{"formula": "the gas-phase protolysis TaH(CH3)3Cl + H2 → TaH2(CH3)3 + HCl", "xc": "ωB97X-D3(BJ)", "length of the newly formed Ta–H bond in the first product [angstrom]": 1.77, "Ta-H Mayer BO (bond formed, product 1)": 0.97, "Hirshfeld atomic charge of tantalum in product 1 [e]": 0.64, "distance between the newly bonded H and Cl atoms in the second product [angstrom]": 1.28, "H–Cl Mayer bond order in the second product (new bond)": 0.99}